First-principles data

We ran r²SCAN ΔSCF on HSE06 geometries on a C atom (bonded to 1 O at 1.40 Å and 3 C at 1.63 to 1.67 Å; bonded to the added O; 0.9 Å into the 4H-SiC from the interface at the Si face (0001) of 4H-SiC) at a regular C-C bond with added O (charge 0; 0.5 Å into the 4H-SiC from the interface at the Si face (0001) of 4H-SiC) in a stack of SiO2 on the polar faces of 4H-SiC (model 4) (remark: atoms' shifts narrowly missed their lab check; one small model of the interface; a bond of the stack has broken; the named bond stays whole, and another breaks) and found that its C 1s BE shift vs. the same atom without the defect is 1.46 eV.
When the recoil ejection of B from the surface of free monolayer of h-BN (20.46 eV recoil of the topmost B atom (3 B-N bonds to the surface) at 50° to the outward normal, random open azimuth, 4.06 nm² supercell, 0 K, one trajectory) is calculated with r²SCAN molecular dynamics, the B height change z(4.53 fs) − z(0) is 0.54 angstrom, the B height change z(8.9 fs) − z(0) is 1.02 angstrom, the B height change z(15.17 fs) − z(0) is 1.55 angstrom, the B height change z(21.81 fs) − z(0) is 2.01 angstrom, the B height change z(32.14 fs) − z(0) is 2.54 angstrom and the B height change z(49.56 fs) − z(0) is 3.02 angstrom.
When F on O's site next to F on O's site in cubic Sc2O3 (Ia-3) (in its lowest form at each charge) is calculated with r2SCAN (remark: not checked against measurements), the relaxation volume ΔV$_{rel}$ of the -1 charge state, Fermi energy at the valence band edge is 7.5 Å³ and the Ω$_{rel}$ for q = -1 with E$_F$ at the conduction-band minimum is 6.1 Å³.
When an ordered monolayer of the alcohol C4H10O (R-OH → RO* + ½ H2, R = butyl) on unmodified gold (111) (4.58 molecules/nm², 1 per cell) is calculated with rev-vdW-DF2 (remark: this kind of calculation missed its lab check; such tilts were far too large; without the herringbone reconstruction), the θ$_{tilt}$ of the chains (vs surface normal) is 41 degrees.
When a surface Y atom (bonded to 5 O, and to F of the adsorbate; 1.2 Å below the adsorbate-free surface's top heavy atom) beside reacted hexafluoroacetylacetone (enol) (split into C5HF6O2 (on Y) and H (on O)) on bare bixbyite Y2O3(111) (coverage 0.52 per nm²) is calculated with r²SCAN ΔSCF on r²SCAN+rVV10 geometries (remark: its lab check passed, but had no case like this; its calibration, in a metal, may not carry over; other products may be lower; less sure for a transition metal in a compound), the Y 3d5/2 binding energy (referenced to the vacuum level of the adsorbate-free surface, calibrated to one measured line) is 160.98 eV.
We ran r²SCAN+rVV10 on the band of the symmetric C-H stretch of CH3 bonded to C (one mode per cell) at the reacting site after the step AlMe2(OiPr) → AlMe(OiPr)* + Me* on Ru(0001) (clean) (A$_{cell}$ = 1.0 nm²) (remark: not checked against measurements; the product may have lower forms) and found that its I$_{IR}$ per cell (E ⊥ surface) is 7.4 km/mol.
We ran HSE06 on Sc on Si's site in 3C-SiC (F-43m) (in its lowest form at each charge) (remark: the spin is unsure; a charge isn't stable at this strain; not checked against measurements) and found that its defect level (+1/0) above E$_v$ with -2% biaxial strain in the (001) plane, in the energetically preferred orientation is -0.001 eV, its defect level (+1/0) above E$_v$ with +2% biaxial strain in the (001) plane, in the energetically preferred orientation is -0.085 eV and its (+1/0) charge transition level above the VBM at -1% strain under uniaxial stress along [110], most favorable defect orientation is -0.016 eV.
We ran HSE06 ΔSCF on r²SCAN+rVV10 geometries on a surface Cl atom (bonded to Hf of the adsorbate; level with the adsorbate-free surface's top heavy atom) beside reacted Hf(NMe2)4 (turned into C8H24ClHfN4 (with Cl from the slab, on Si)) on (2×1)-reconstructed Si$_{0.5}$Ge$_{0.5}$(100) with each dimer atom capped by a single Cl (surface concentration Γ = 0.82 nm⁻²) (remark: its lab check passed, but had no case like this; one random arrangement of the alloy; other products may be lower) and found that its Cl 2p3/2 binding energy (referenced to the vacuum level of the adsorbate-free surface, calibrated to one measured line) is 203.47 eV.
We ran r2SCAN on an In dangling bond with two P and one O back bonds near the interface between Al$_2$O$_3$ and In-terminated InP(001) (0.4 Å into the InP from interface 2, the lower cation-terminated (001) face of InP against Al2O3, total charge +1, reaction: In-H + H in a bond of the channel → bare In + H2) (remark: one path at one site in one model; the bonds that change differ from those named; not checked against measurements) and found that its E$_a$,rev is 1.39 eV.
We ran HSE06 ΔSCF on r²SCAN+rVV10 geometries on a surface O atom (bonded to 2 Zr, and to C of the adsorbate; level with the adsorbate-free surface's top heavy atom) beside intact adsorbed acetone on clean m-ZrO$_2$(-111) (surface concentration Γ = 0.75 nm⁻²) (remark: its lab check passed, but had no case like this; a bond of the surface opens) and found that its O 1s binding energy (referenced to the vacuum level of the adsorbate-free surface, calibrated to one measured line) is 536.28 eV and its O 1s relative binding energy (substrate line set to zero) is 1.10 eV.
We ran HSE06-D3//r²SCAN+rVV10 on HCOOH adsorbed on bare GaAs(110) (coverage 0.74 per nm², intact) (remark: the same calculation in r2SCAN+rVV10 missed its lab check) and found that its adsorption energy (negative if bound) is -0.89 eV.
When PF3 adsorbed on Ni-terminated δ-Ni2Si(100) (axes b < a < c) precovered with 15.3 Si per nm² (1.05 nm² cell) is calculated with RPBE//rev-vdW-DF2 (remark: the same calculation in rev-vdW-DF2 missed its lab check on clean surfaces), the adsorption energy E$_{ads}$ (negative = bound) is 0.16 eV.
We ran LAK on r²SCAN geometries on an H atom (of a hydroxyl; nearest O at 1.004 and 1.64 Å; its O has Ga at 1.94 Å (which has 4 O), In at 2.28 Å (6 O), In at 2.40 Å (4 O)) at interstitial H (charge -1; as a hydroxyl; nearest metals Ga at 2.3 Å, Ga at 2.6 Å, In at 2.6 Å, Ga at 2.6 Å and In at 2.7 Å) in amorphous In-Ga oxide (In:Ga = 1:1) (remark: such values missed their lab check, which had only other elements; a learned potential made the glass; metals trap two of the electrons, and in HSE06 such forms are almost never as stable as charge +1; includes a lasting rearrangement of the glass) and found that its ²H QCC (C_Q) is 0.177 MHz and its EFG tensor asymmetry is 0.07.
We ran binary-encounter-Bethe (BEB) theory on G0W0 levels//ωB97X-D3(BJ) on gaseous Ga(CF3)3 (name: tris(trifluoromethyl)gallium) (remark: not checked against measurements) and found that its total ionisation cross section σ$_{ion}$ for 15 eV electrons is 0.292 Å², its total ionisation cross section σ$_{ion}$ for 20 eV electrons is 2.05 Å², its total ionisation cross section σ$_{ion}$ for 30 eV electrons is 7.12 Å², its total ionisation cross section σ$_{ion}$ for 50 eV electrons is 13.2 Å², its total ionisation cross section σ$_{ion}$ for 70 eV electrons is 15.9 Å² and its total ionisation cross section σ$_{ion}$ for 100 eV electrons is 17.3 Å².
We ran RPBE//r²SCAN+rVV10 on the reaction O-H* + SiH(NMe2)3 → O-SiH(NMe2)2* + HNMe2 (first ligand exchange) on hydroxylated α-phase Al$_2$O$_3$(0001) slab with 5.1 on-top OH and 5.1 bridging OH per nm² (lateral cell area of 1.37 nm²) (remark: r2SCAN+rVV10 missed its lab check on barriers; a lower path may exist) and found that its activation barrier relative to the adsorbed state is 1.12 eV, its relative energy of the transition state (zero = separated reactants) is 1.67 eV, its reverse activation energy from the adsorbed products is 1.85 eV and its ΔE‡_overall, largest rise from any state to a subsequent one, desorption step included is 1.67 eV.
We ran r²SCAN+rVV10 on a surface Rh atom (bonded to 9 Rh, and to O of the adsorbate; 0.1 Å above the adsorbate-free surface's top heavy atom) beside reacted WOCl4 (split into Cl2OW (on Rh) and 2 × Cl (on Rh)) on Rh(111) (clean surface) (surface concentration Γ = 1.01 nm⁻²) (remark: other products may be lower) and found that its minimum bond distance r$_{min}$(Rh–Rh) is 2.66 angstrom, its longest Rh–Rh bond is 2.77 angstrom and its interatomic distance of the Rh-O bond (substrate to adsorbate) is 2.20 angstrom.
We ran transition-state theory on HSE06-D3(BJ)//r²SCAN+rVV10 on the reaction La-O-H* + AlMe3 → La-O-AlMe2* + CH4 (next cycle's ligand exchange; following O-H* + LaCp3 → O-La(C5H5)2* + CpH and then O-La(C5H5)2* + H2O → O-La(C5H5)(OH)* + CpH and then O-La(C5H5)(OH)* + H2O → O-La(OH)2* + CpH; the grafted La is bonded to two O and two OH of the surface) on (101)-oriented alpha-cristobalite SiO$_2$ with a silanol number of 4.9 OH/nm2 (all single silanols) (lateral cell size 1.63 nm²) (remark: r2SCAN+rVV10 missed its lab check on barriers; the starting surface has a lower form) and found that its log10 k for the surface reaction of the adsorbed reactant (k in s⁻¹, 100 °C) is -0.5, its log10 k for the surface reaction of the adsorbed reactant (k in s⁻¹, 200 °C) is 2.5, its log10 k for the surface reaction of the adsorbed reactant (k in s⁻¹, 300 °C) is 4.5 and its log10 k for the surface reaction of the adsorbed reactant (k in s⁻¹, 400 °C) is 5.9.
We ran LAK on r²SCAN geometries on a Zn atom (bonded to 4 O; 3.16 Å from the defect) at an O vacancy holding two H (charge +2; as one H on metal and a hydroxyl; the missing O was bonded to 2 Ga and 1 Zn; nearest metals Ga at 1.7 Å, Zn at 2.1 Å, Ga at 2.9 Å, Ga at 3.1 Å and Zn at 3.3 Å) in a-InGaZnO (In:Ga:Zn = 1:2:1) (remark: such values missed their lab check; a learned potential made the glass; includes a lasting rearrangement of the glass) and found that its zinc-67 quadrupolar coupling C_Q is -28.6 MHz.
We ran r²SCAN ΔSCF on HSE06 geometries on a Ga atom (bonded to 4 N at 1.93 to 1.95 Å; 3.0 Å from the defect's centre; 3.3 Å into the Al0.25Ga0.75N from the interface at the metal face (0001) of Al0.25Ga0.75N) at interstitial H (charge +1; 1.4 Å into the Al0.25Ga0.75N from the interface at the metal face (0001) of Al0.25Ga0.75N) in a stack of Si3N4 on the polar faces of Al0.25Ga0.75N (remark: atoms' shifts narrowly missed their lab check; one small model of the interface) and found that its Ga 2p BE shift vs. the same atom without the defect is 0.39 eV.
When the reaction Mo(NH3)I2* → MoI2* + NH3* on Mo/N-terminated β-Mo2N(001) is calculated with RPBE//rev-vdW-DF2 (remark: this method puts whole depositions too far uphill; the program warned about an electronic state), the Δ$_r$E for separately adsorbed species is -0.04 eV.
We ran DD-r²SCAN + one-dimensional multiphonon theory with HSE06 coupling on As on Zn's site in wurtzite ZnO (P63mc) (net spin 1 μB at charge +2 and 0 μB at charge +1) (remark: one charge is never the lowest (negative U); one vibration describes it poorly; near or past the s-wave limit, so it only shows fast capture; such values missed their lab check badly, and real capture can be far faster) and found that its direct multiphonon-emission cross section for conduction-band electron capture at 300 K, q = +2 is 2.4e-12 cm².
We ran r²SCAN on HSE06 geometries on bismuth on the silicon site (BiSi) in disilicon dinitride oxide (#36) (charge -2, spin 1/2, about C1 symmetry, nucleus: O with 1 Si at 1.60 Å and 1 Bi at 2.08 Å, 2.08 Å from the atom with the most spin) (remark: this charge is never the stable one; in a test radical the isotropic part was over 25% off the all-electron value) and found that its isotropic hyperfine interaction with the oxygen-17 nucleus is -3.08 MHz and its anisotropic part b of the ¹⁷O hyperfine interaction (A∥ = a$_{iso}$ + 2b) is -5.98 MHz.
We ran r²SCAN ΔSCF on r²SCAN+rVV10 geometries on a Cl atom (in Cl4W; bonded to W, and to 2 Ti of the surface; one of 4 alike) of the adsorbed product of the step WCl5 → WCl4* + Cl* on Ti(0001) (clean surface) (surface concentration Γ = 0.84 nm⁻²) (remark: not checked against measurements; the product may have lower forms) and found that its Cl 2p3/2 binding energy shift relative to Cl bonded to H in gas-phase HCl (work function of the adsorbate-free surface added) is -3.10 eV, its Cl 2p3/2 BE shift, initial-state part (adsorbate-free surface WF added, reference: Cl bonded to H in gas-phase HCl) is 1.05 eV and its electronic relaxation part of the work-function-corrected chlorine 2p3/2 XPS shift vs. Cl attached to H in HCl vapour (Φ of the adsorbate-free surface added) is -4.15 eV.
We ran r²SCAN+rVV10//rev-vdW-DF2 on the elementary step CH$_3$OH(ad) → CH$_3$O(ad) + H(ad) on acac-modified Ir(111) (ligand density 1.9 nm⁻²) (1.61 nm² cell, acac: acetylacetonate) (remark: not checked against measurements) and found that its Δ$_r$E for separately adsorbed species is 0.13 eV.
When gaseous PH2(NMe2) (name: (dimethylamino)phosphine) is calculated with binary-encounter-Bethe (BEB) theory on Hartree-Fock orbitals with an ωB97M-V threshold (remark: this method missed its lab check), the total electron-impact ionization cross section at the peak is 11.9 Å².
We ran r²SCAN+rVV10//rev-vdW-DF2 on the surface reaction CH$_2$NH$_2$_ads → CH$_2$NH_ads + H_ads on RuAl(110), Al/Ru termination (remark: not checked against measurements; the slab's lower magnetic state isn't used) and found that its Δ$_r$E for separately adsorbed species is -0.62 eV.
When the reaction SiH$_3$Cl* → SiH$_3$* + Cl* on Si-terminated TaSi$_2$(10-12) precovered with 7.9 CH$_3$ per nm² (lateral cell area: 1.53 nm²) is calculated with r²SCAN+rVV10//rev-vdW-DF2 (remark: the same calculation in rev-vdW-DF2 missed its lab check on clean surfaces' barriers; the layer has a lower arrangement that the search missed; the barrier may be far too high, as the path may not begin at the reactant's lowest pose; the saddle has no imaginary mode on a rigid slab; the surface itself rearranges; further bonds break past the saddle), the apparent activation barrier, referenced to the gas-phase reactant is 0.65 eV and the change in apparent activation energy relative to the clean surface, both measured from the gas phase is 1.42 eV.
We ran r²SCAN with a full core hole on an O atom (neighbours Ga at 1.93 Å (which has 6 O), Ga at 1.94 Å (5 O), In at 2.04 Å (5 O)) in amorphous indium-gallium oxide (3:1 In:Ga) (defect-free, melt-quenched sample 5, broadened by 1 eV, energy scale aligned to the experimental peak of ZnO) (remark: not checked against measurements; a learned potential made the glass) and found that its O K-edge XANES peak height (absolute cross section, peak 1 of 2) is 1.25 Mb and its peak absorption cross section at the oxygen K edge (2nd peak out of 2) is 0.73 Mb.
We ran ωB97X-D3(BJ) on the reactant-side complex in the gas-phase protolytic ligand exchange AlH(CH$_3$)$_2$ + CH$_3$CH(CH$_3$)OH → Al(CH$_3$CH(CH$_3$)O)(CH$_3$)$_2$ + H$_2$ (multiplicity = 1) and found that its hydrogen–hydrogen distance for the bond formed by the reaction is 2.70 angstrom and its bond order (Mayer) of the H-H bond created by the reaction is 0.00.
We ran RPBE//rev-vdW-DF2 on the reaction AlH* → Al* + H* on Ni(111) (remark: this method puts whole depositions too far uphill) and found that its Δ$_r$E for separately adsorbed species is 0.05 eV.
We ran r²SCAN-D4//ωB97X-D3(BJ) on the gas-phase dissociative ionization e⁻ + BMe2(NC4H8) → BMe(NC4H8) + CH3⁺ + 2 e⁻ (ligand: pyrrolidino) (remark: not checked against measurements) and found that its thermodynamic threshold energy at 0 K is 14.20 eV.
We ran rev-vdW-DF2 on an ordered monolayer of the sulfonic acid C6H6O3S (R-SO3H → RSO3* + ½ H2, R = phenyl) on unmodified silver (111) (3.97 molecules/nm², 2 per cell) (remark: this kind of calculation missed its lab check) and found that its ML thickness (top atom of uncoated substrate to top atom of film, leaving out H) is 7.2 angstrom.